DFT results

Within r2SCAN, La3N2Se (P-3m1) is found to have a real part of the dielectric constant at a wavelength of 633 nm of 3.8 and an Im(ε) at 633 nm of 0.82.
Within r2SCAN, Mo2GeC (P6_3/mmc) is found to have a real part of the dielectric constant at a wavelength of 633 nm of -11 and an Im(ε) at 633 nm of 25.
Within r2SCAN, YPt3Ga3 (R-3) is found to have a real part of the dielectric constant at a wavelength of 633 nm of 4.5 and an Im(ε) at 633 nm of 25.
CaNi6Si4 (P-6m2) was studied in r2SCAN, where its real part of the dielectric constant at a wavelength of 633 nm equals 1.2 and its Im(ε) at 633 nm equals 18.